Computed values

Ba3CoC4 in P-1 was studied in HSE12, where its density of electronic states g(E) within roughly 0.4 eV on either side of the Fermi level equals 0.257 states/eV per atom. Within HSE, the neutral point defect Y_In (site 1 of 4) in MgY2In9 in P4/mmm (24-atom supercell) is found to have a density of electronic states g(E) within roughly 0.4 eV on either side of the Fermi level of 0.422 states/eV per atom. Within HSE03, the neutral point defect Hf_Zr in HfZrIr4Zn2 in P4/mmm (32-atom supercell) (remark: doubtful) is found to have a density of electronic states g(E) within roughly 0.4 eV on either side of the Fermi level of 0.102 states/eV per atom. Within HSE03, the neutral point defect Va_Ag (7-fold site) in Sr7Pd2Ag2 in Imm2 (33-atom supercell) is found to have a density of electronic states g(E) within roughly 0.4 eV on either side of the Fermi level of 0.561 states/eV per atom. The neutral point defect Va_Y in Y2TiPd9 in P4/mmm (24-atom supercell) was studied in HSE, where its density of electronic states g(E) within roughly 0.4 eV on either side of the Fermi level equals 0.391 states/eV per atom. La6CoZn2 in P-62m was studied in BEEF-vdW, where its density of electronic states g(E) within roughly 0.4 eV on either side of the Fermi level equals 1.315 states/eV per atom. Zr substituting for Hf in Ca3Hf2TaN6 in C2/m (1 in 6) was studied in LDA, where its density of electronic states g(E) within roughly 0.4 eV on either side of the Fermi level equals 0.159 states/eV per atom. Within LDA, ScCo2ZnGe2 in P-3m1 is found to have a density of electronic states g(E) within roughly 0.4 eV on either side of the Fermi level of 0.678 states/eV per atom.